Q: What does HSE06 give for Sr on Hf's site next to Zr on Hf's site in monoclinic HfO2 (P21/c) (charge -1, spin 1/2, about C1 symmetry, nucleus: Sr with 7 O at 2.28 to 2.48 Å, part of the defect, 2.37 Å from the atom with the most spin)?
A: The quadrupole coupling eQVzz/h of ⁸⁷Sr is 77.8 MHz, the field-gradient asymmetry η is 0.84, the net spin on the atom (in its Voronoi cell) is 0.018 electrons, the net s spin on the atom (in its PAW sphere) is 0.007 electrons, the net p spin on the atom (in its PAW sphere) is 0.011 electrons and the net d spin on the atom (in its PAW sphere) is 0.009 electrons.

Task: estimate the r2SCAN+rVV10 result for the reaction O-H* + [Cu(iPr-amd)]2 → O-Cu2(iPr-amd)* + HiPr-amd (first ligand exchange; iPr-amd = N,N'-diisopropylacetamidinato) on α-Al₂O₃(0001), hydroxylated, 15.3 bridging OH groups/nm² (1.37 nm² supercell).
Answer: zero-point correction to the activation barrier (from the adsorbed state) -0.06 eV, zero-point correction to the transition-state energy (relative to the separated reactants) -0.07 eV, zero-point correction to the adsorption energy before reaction -0.02 eV and zero-point correction to the reaction energy (from the separated reactants to the separated products) 0.01 eV